First-principles data

near-interfacial As vacancy in the Al₂O₃/InAs(001) heterostructure (In-terminated substrate), 2.0 Å into the InAs from interface 1, the upper cation-terminated (001) face of InAs against Al2O3; TASK (remark: one site in one model; one charge is only metastable; includes a wider rearrangement of the stack; the defect moves or rebonds away from this site; the same calculation in HSE06 missed its lab check); Fermi level position above the InAs VBM where the stable charge state changes between 0 and -1: 0.77 eV; Fermi level position above the InAs VBM where the stable charge state changes between -1 and -2: 1.84 eV; Fermi level position above the InAs VBM where the stable charge state changes between -1 and -3: 1.49 eV